{"formula": "ordered SnCd0.5Zn0.5O2", "sg": "P4/mmm, no. 123", "xc": "MACE-MPA-0 (machine-learned potential)", "E_f [eV per atom]": -0.97}
{"formula": "ordered Hf0.5Zr0.5N", "sg": "P4/mmm, no. 123", "xc": "r2SCAN meta-GGA", "E_f [eV per atom]": -1.98}
{"formula": "Sr2RuTaO6", "sg": "P4/mmm", "xc": "AM05", "E_f [eV per atom]": -2.57}
{"formula": "CrMnSi2", "sg": "Pmn21, no. 31", "xc": "PET-OMat-S (machine-learned potential)", "E_f [eV per atom]": -0.25}